Computed values

compound, symmetry, system, theory, net spin moment [μB per atom]
SnMn3, #194, at p = 6 GPa, DFT-HSE06, 2.59